Fe$_{4}$CoAs$_{3}$Se in Cm, no. 8 by r²SCAN => largest atomic moment 2.89 μB, magnetisation 1.00 T, size of the spin polarisation at Fermi level 48 %, lead of parallel spins over the best other order 17.8 meV per magnetic atom
SrV$_{4}$O$_{10}$ in P$\bar{1}$, no. 2 by r²SCAN+U (remark: the magnetic order is undecided) => largest atomic moment 0.66 μB, magnetisation 0.12 T, lead of parallel spins over the best other order 0.0 meV per magnetic atom
TbZr$_{2}$Te$_{4}$ in C2/m, no. 12 by r²SCAN (remark: 4f moments left out) => largest atomic moment 0.26 μB, magnetisation 0.00 T, size of the spin polarisation at Fermi level 0.00 %, lead of parallel spins over the best other order -13 meV per magnetic atom
CoPd$_{2}$ in P6$_{3}$/mmc, no. 194 by r²SCAN => largest atomic moment 2.26 μB, magnetisation 0.77 T, size of the spin polarisation at Fermi level 71 %, lead of parallel spins over the best other order 7.9 meV per magnetic atom
Mn$_{4}$GaSe$_{4}$S$_{4}$ in F$\bar{4}$3m, no. 216 by r²SCAN+rVV10 (remark: the magnetic order is undecided) => largest atomic moment 3.43 μB, magnetisation 0.00 T
BaPa$_{2}$Re$_{2}$N$_{8}$ in Pmma, no. 51 by r²SCAN+rVV10 (remark: the magnetic order is undecided) => largest atomic moment 0.14 μB, magnetisation 0.00 T, size of the spin polarisation at Fermi level 0.00 %, lead of parallel spins over the best other order -0.1 meV per magnetic atom
Ba$_{2}$NdN$_{2}$ in Immm, no. 71 by r²SCAN+rVV10 (remark: 4f moments left out; the magnetic order is undecided) => largest atomic moment 0.06 μB, magnetisation 0.07 T, size of the spin polarisation at Fermi level 4 %
SrAg7FeV7F48 in C2/m by r²SCANh (remark: the magnetic order is undecided) => largest atomic moment 3.35 μB, magnetisation 0.05 T
RbKTi4W10Bi2 in P4/nmm by r²SCAN+rVV10 (remark: the magnetic order is undecided) => largest atomic moment 1.48 μB, size of the spin polarisation at Fermi level 9 %
Ti$_{3}$InB in Pm$\bar{3}$m, no. 221 by r²SCAN => largest atomic moment 0.20 μB, magnetisation 0.00 T, size of the spin polarisation at Fermi level 0.00 %, lead of parallel spins over the best other order -7 meV per magnetic atom
CoPt$_{2}$ in P6$_{3}$/mmc, no. 194 by r²SCAN => largest atomic moment 2.27 μB, magnetisation 0.00 T, size of the spin polarisation at Fermi level 0.00 %, lead of parallel spins over the best other order -20 meV per magnetic atom
Ca7AgW8O32 in P-4 by r²SCAN+U+rVV10 (remark: the magnetic order is undecided) => largest atomic moment 0.44 μB, magnetisation 0.02 T, lead of parallel spins over the best other order 0.0 meV per magnetic atom